First-principles data

| formula | space group | functional | modulus of elasticity in shear [GPa] | Young's modulus [GPa] |
|---|---|---|---|---|
| LaTh3N4 | Cmmm, orthorhombic | r²SCAN | 87 | 222 |
| Rb3Se2S | P-62m, hexagonal | r²SCAN+rVV10 | 8 | 21 |